Calculated properties

According to r2SCAN + spin-orbit coupling, p-type transport in LaY₃O₆ in C2 (remark: The holes are so heavy that they may hop rather than move in bands, which the calculation assumes) has a highest power factor over relaxation time (300 K) of 5.8 ×10¹⁰ W/(m K² s), a highest power factor over relaxation time (600 K) of 7.9 ×10¹⁰ W/(m K² s) and a highest power factor over relaxation time (900 K) of 8.9 ×10¹⁰ W/(m K² s). According to HSE06 + spin-orbit coupling, holes in Li8SiO6 in P63cm (remark: The holes are so heavy that they may hop rather than move in bands, which the calculation assumes) has a highest power factor over relaxation time (300 K) of 14 ×10¹⁰ W/(m K² s), a highest power factor over relaxation time (600 K) of 18 ×10¹⁰ W/(m K² s) and a highest power factor over relaxation time (900 K) of 19 ×10¹⁰ W/(m K² s). At the HSE06 + spin-orbit coupling level, holes in MgMoO4 in C2/c shows a highest power factor over relaxation time (300 K) of 9.0 ×10¹⁰ W/(m K² s), a highest power factor over relaxation time (600 K) of 16 ×10¹⁰ W/(m K² s) and a highest power factor over relaxation time (900 K) of 24 ×10¹⁰ W/(m K² s). At the HSE06 + spin-orbit coupling level, electrons in Yb4Mg4Fe3H22 in P-43m shows a highest power factor over relaxation time (300 K) of 13 ×10¹⁰ W/(m K² s), a highest power factor over relaxation time (600 K) of 39 ×10¹⁰ W/(m K² s) and a highest power factor over relaxation time (900 K) of 64 ×10¹⁰ W/(m K² s). At the r2SCAN + spin-orbit coupling level, electron carriers in C₆H₄AgN₅ in P-1 (remark: The electrons are so heavy that they may hop rather than move in bands, which the calculation assumes) shows a highest power factor over relaxation time (300 K) of 5.7 ×10¹⁰ W/(m K² s), a highest power factor over relaxation time (600 K) of 4.9 ×10¹⁰ W/(m K² s) and a highest power factor over relaxation time (900 K) of 4.3 ×10¹⁰ W/(m K² s). At the r2SCAN + spin-orbit coupling level, p-type transport in Ba₂CaS₃ in P-3m1 shows a highest power factor over relaxation time (with a coefficient of at least 100 microvolt per K, 300 K) of 11 ×10¹⁰ W/(m K² s). At the r2SCAN + spin-orbit coupling level, electron carriers in ZnGaON in Pca2₁ shows a highest power factor over relaxation time (300 K) of 1.8 ×10¹⁰ W/(m K² s), a highest power factor over relaxation time (600 K) of 4.8 ×10¹⁰ W/(m K² s) and a highest power factor over relaxation time (900 K) of 8.7 ×10¹⁰ W/(m K² s). At the r2SCAN + spin-orbit coupling level, electron carriers in tetragonal LaOF shows a highest power factor over relaxation time (300 K) of 27 ×10¹⁰ W/(m K² s), a highest power factor over relaxation time (600 K) of 45 ×10¹⁰ W/(m K² s) and a highest power factor over relaxation time (900 K) of 50 ×10¹⁰ W/(m K² s). At the HSE06 + spin-orbit coupling level, p-type transport in Ag₂Cr₂O₇ in P-1 shows a highest power factor over relaxation time (300 K) of 13 ×10¹⁰ W/(m K² s), a highest power factor over relaxation time (600 K) of 16 ×10¹⁰ W/(m K² s) and a highest power factor over relaxation time (900 K) of 17 ×10¹⁰ W/(m K² s). At the r2SCAN + spin-orbit coupling level, electron carriers in Ag₂HgSiS₄ in I-42m (remark: The undoped crystal's own electrons and holes change the coefficient by 10 μV/K or more up to 10¹⁸ per cm³ at 900 K, and the second set's often at heavier doping and lower temperature too. Those values hang on the gap, and on giving electrons and holes the same relaxation time. r2SCAN usually makes a gap too narrow. HSE06 gives these bands a gap of 1.53 eV) shows a highest power factor over relaxation time (with a coefficient of at least 100 microvolt per K, 300 K) of 1.8 ×10¹⁰ W/(m K² s), a highest power factor over relaxation time (with a coefficient of at least 100 microvolt per K, 600 K) of 5.0 ×10¹⁰ W/(m K² s) and a highest power factor over relaxation time (with a coefficient of at least 100 microvolt per K, 900 K) of 18 ×10¹⁰ W/(m K² s). At the HSE06 + spin-orbit coupling level, electron carriers in LaNbO₄ in P2/c shows a highest power factor over relaxation time (300 K) of 10 ×10¹⁰ W/(m K² s), a highest power factor over relaxation time (600 K) of 21 ×10¹⁰ W/(m K² s) and a highest power factor over relaxation time (900 K) of 26 ×10¹⁰ W/(m K² s). At the HSE06 + spin-orbit coupling level, p-type transport in SrZr₄(PO₄)₆ in R-3 (remark: The holes are so heavy that they may hop rather than move in bands, which the calculation assumes) shows a highest power factor over relaxation time (300 K) of 3.8 ×10¹⁰ W/(m K² s), a highest power factor over relaxation time (600 K) of 3.5 ×10¹⁰ W/(m K² s) and a highest power factor over relaxation time (900 K) of 3.6 ×10¹⁰ W/(m K² s).